Computed values

| compound | system | method | remark | result |
|---|---|---|---|---|
| substitutional W at the Ti site 1.0 Å below the Si-terminated C54-TiSi<sub>2</sub>(111) surface | indexed with a < b < c | rev-vdW-DF2 | the clean surface is partly reconstructed | Δz of W from the topmost clean-surface atoms (positive outward) -1.10 Å; off-centre displacement of the tungsten atom 0.13 Å; shortest W–Si distance 2.48 Å; Bader effective charge of W 0.01 e; max. host atom displacement 0.11 Å |
| Co/Si-terminated CoSi<sub>2</sub>(110) with one Si atom in the outermost plane replaced by W | optimized geometry has W off its nominal site | rev-vdW-DF2 | - | Δz of W from the topmost clean-surface atoms (positive outward) 0.03 Å; off-centre displacement of the tungsten atom 2.33 Å; shortest W–Si distance 2.44 Å; shortest W–Co distance 2.61 Å; Bader effective charge of W 0.24 e; max. host atom displacement 0.30 Å |
| substitutional W on one Sc site 4.8 Å below the Sc-terminated ScSi(010) surface | axes c < a < b | rev-vdW-DF2 | run without spin, though it may be magnetic | Δz of W from the topmost clean-surface atoms (positive outward) -4.94 Å; off-centre displacement of the tungsten atom 0.12 Å; shortest W–Si distance 2.61 Å; Bader effective charge of W 0.11 e; max. host atom displacement 0.25 Å |
| substitutional W at a top-layer Al site of the Al-terminated Al<sub>3</sub>Ti(110) surface | - | rev-vdW-DF2 | - | Δz of W from the topmost clean-surface atoms (positive outward) -0.11 Å; off-centre displacement of the tungsten atom 0.11 Å; shortest W–Al distance 2.57 Å; shortest W–Ti distance 2.67 Å; Bader effective charge of W -1.92 e; max. host atom displacement 0.12 Å |
| substitutional W at the Nb site 3.3 Å below the Si-terminated NbSi<sub>2</sub>(10-12) surface | - | rev-vdW-DF2 | - | Δz of W from the topmost clean-surface atoms (positive outward) -3.32 Å; off-centre displacement of the tungsten atom 0.04 Å; shortest W–Si distance 2.57 Å; Bader effective charge of W 0.16 e; max. host atom displacement 0.08 Å |
| W in place of one N atom 4.8 Å below the N-terminated ε-TaN(10-11) surface | optimized geometry has W off its nominal site | rev-vdW-DF2 | metastable, as a structure with a displaced host atom lies over 1 eV lower | Δz of W from the topmost clean-surface atoms (positive outward) -4.32 Å; off-centre displacement of the tungsten atom 0.92 Å; shortest W–N distance 2.29 Å; shortest W–Ta distance 2.30 Å; Bader effective charge of W -0.41 e; max. host atom displacement 0.72 Å |
| W in place of one Rh atom 4.5 Å below the stepped Rh(211) surface | - | rev-vdW-DF2 | - | Δz of W from the topmost clean-surface atoms (positive outward) -4.54 Å; off-centre displacement of the tungsten atom 0.01 Å; shortest W–Rh distance 2.67 Å; Bader effective charge of W 1.05 e; max. host atom displacement 0.05 Å |
| substitutional W on one Al site 1.1 Å below the Al-terminated Al<sub>3</sub>Ta(110) surface | - | rev-vdW-DF2 | - | Δz of W from the topmost clean-surface atoms (positive outward) -1.23 Å; off-centre displacement of the tungsten atom 0.18 Å; shortest W–Al distance 2.73 Å; shortest W–Ta distance 2.77 Å; Bader effective charge of W -1.59 e; max. host atom displacement 0.11 Å |
| substitutional W at a site 1.4 Å below the Mo(100) surface | - | rev-vdW-DF2 | - | Δz of W from the topmost clean-surface atoms (positive outward) -1.44 Å; off-centre displacement of the tungsten atom 0.04 Å; shortest W–Mo distance 2.52 Å; Bader effective charge of W -0.06 e; max. host atom displacement 0.31 Å |
| W replacing one Ni atom at a depth of 4.4 Å in Ni-terminated δ-Ni<sub>2</sub>Si(100) | lattice parameters b < a < c | rev-vdW-DF2 | - | Δz of W from the topmost clean-surface atoms (positive outward) -4.23 Å; off-centre displacement of the tungsten atom 0.18 Å; shortest W–Si distance 2.48 Å; shortest W–Ni distance 2.61 Å; Bader effective charge of W 0.38 e; max. host atom displacement 0.27 Å |
| W in place of one Si atom 4.4 Å below the Co/Si-terminated CoSi(100) surface | - | rev-vdW-DF2 | - | Δz of W from the topmost clean-surface atoms (positive outward) -4.30 Å; off-centre displacement of the tungsten atom 0.14 Å; shortest W–Co distance 2.39 Å; shortest W–Si distance 2.69 Å; Bader effective charge of W 0.71 e; max. host atom displacement 0.25 Å |
| W in place of one Ru atom 4.6 Å below the Ru(10-10) surface | - | rev-vdW-DF2 | - | Δz of W from the topmost clean-surface atoms (positive outward) -4.58 Å; off-centre displacement of the tungsten atom 0.01 Å; shortest W–Ru distance 2.66 Å; Bader effective charge of W 0.81 e; max. host atom displacement 0.04 Å |